DFT results

1. rhombohedral BaTiO₃: G0W0 with the Bethe-Salpeter equation (from r2SCAN) energy of the lowest direct exciton by G0W0 and the Bethe-Salpeter equation 4.22 eV, theoretical binding energy of the exciton that the optical gap counts 0.43 eV
2. monoclinic Tl₂MgSiSe₄ (Cm, monoclinic): G0W0 with the Wannier-Mott model (from r2SCAN) energy of the lowest direct exciton by G0W0 and the Bethe-Salpeter equation 2.51 eV
3. trigonal CsNbO₂F₂ (P31m, trigonal): G0W0 with the Bethe-Salpeter equation (from r2SCAN) energy of the lowest direct exciton by G0W0 and the Bethe-Salpeter equation 4.30 eV, theoretical binding energy of the exciton that the optical gap counts 1.90 eV